Compound & Space group & Case & Theory & Remark & Result \\
\hline
HfTiTe4 & #164 & neutral O_{i} defect, 24-atom cell, from the pure elements & MACE-MPA-0 (machine-learned potential) & doubtful: it includes the strain energy of another functional's geometry & defect formation enthalpy ΔH_f -2.35 eV \\
BaSr2Sn3O9 & P-3m1 & - & PBE & - & conduction-band effective mass 0.17 m0 \\
CoPtNi6Si8 & #6 & - & PBE & - & computed bandgap energy 0.00 eV \\
Sc3InAl2Sb6 & #99 & neutral Al_{In} defect, 48-atom cell, from the pure elements & PBEsol & doubtful: it includes the strain energy of another functional's geometry & defect formation enthalpy ΔH_f 0.01 eV \\
epsilon-Cu3Sn & Pmmn & (100) surface, 6.4 Å film & PBEsol & - & average nearest-neighbor distance 2.597 Å; distance between the top and bottom atomic planes of the slab 4.776 Å; minimum nearest-neighbour distance 2.516 Å \\
(010) WMo surface & #65 & 9.0 Å film & LDA & - & WF 5.02 eV \\
(100) Hf2Al3 surface & #43 & 9.5 Å film & PBEsol & - & WF 4.00 eV \\
Zr3C2 & #167 & neutral V_{Zr} defect, 30-atom cell & r2SCAN & - & average outward breathing displacement of the defect's nearest neighbours 0.178 Å; largest displacement magnitude among host-lattice atoms 0.234 Å \\
SnO2 & P3221 & (0001) surface, 10.6 Å film & PBE & - & average nearest-neighbor distance 1.958 Å; distance between the top and bottom atomic planes of the slab 8.166 Å; minimum nearest-neighbour distance 1.933 Å \\
Al2AsP & #115 & - & PBE+D3(BJ) & - & mixing enthalpy with respect to F-43m AlP and F-43m AlAs 8.382 meV per atom \\
GeSi2N4 & #6 & C_{N} defect (site 2 of 8), 6.25% C & LAK & - & total spin moment per cell 1 Bohr magnetons; max. atomic spin moment m_s 0.409 Bohr magnetons \\
Si3C2Ge & #156 & Bi_{Ge} defect, 1 in 4 & PBEsol & - & lattice parameter a 3.307 Å; lattice constant c 8.979 Å; mean dopant-site bond length (CN = 3) 2.324 Å; per-atom volume change ΔV/V_0 2.782 % \\
CuPt-ordered In2SbAs & - & - & PBEsol & - & mean atomic volume 31.4 A^3/atom \\
(010) Ga2AlAs2Sb surface & #8 & 6.3 Å film & PBEsol+D3 & doubtful: it includes the strain energy of another functional's geometry & surface energy 0.87 J m⁻² \\
WMoSe4 & #51 & - & r2SCAN+rVV10 & - & harmonic mean of the directional hole effective masses 0.842 m0 \\
Si2CGe & #156 & P_{C} defect (site 1 of 2), 1 in 8 & LAK & - & electronic density of states near the Fermi level (within about 0.4 eV) 0.140 states/eV per atom \\